DFT results

Calculations on the reaction HI* → H* + I* on Si-terminated tetragonal MoSi2(112) precovered with 14.5 O per nm² (1.24 nm² cell) with rev-vdW-DF2 (remark: not checked against measurements; the surface itself rearranges; an adsorbed state may be short-lived; the layer rearranges into a lower form than its reference; the layer has a lower arrangement that the search missed; may include a further rebuilding of the surface) yield a reaction energy (each species adsorbed separately) of -2.40 eV. Calculations on diffusion of carbon along the Σ3 (111)[1-10] symmetrical tilt grain boundary in body-centered cubic tungsten with r2SCAN (remark: this method missed its lab check) yield a migration barrier of the interstitial C (along [1-10]) of 2.50 eV and a migration barrier of the interstitial C (along [11-2]) of 2.50 eV.